Calculated properties

[r²SCAN] tetragonal Ru₂ZrAl(112) slab in P4/mmm: work function = 3.86 eV